Computed values

compound & space group & system & method & computed band gap [eV] & measured \\
\hline
AlB3N4 & Pmm2 & - & GLLB-SC & 4.85 & - \\
chalcostibite-type CuSbSe$_{2}$ & - & -3% biaxial strain parallel to (010) & HSE06+D3(BJ) & 1.08 & unstrained CuSbSe2 (Pnma): band gap 1.09 eV \\
SiGe5N8 & Pm & +0.75% biaxial strain in the (010) plane & HSE06@PBE & 3.85 & - \\
InGaAl2Sb4 & P1 & Cm order with 46% unlike pairs & DFT (PBE) & 0.21 & - \\